DFT results

At the DFT-PBEsol level, N substituting for O (3-fold site) in Mg2WO5 (space group Cmcm) (1 in 30) shows a calculated electronic gap between occupied and empty levels of 1.116 eV.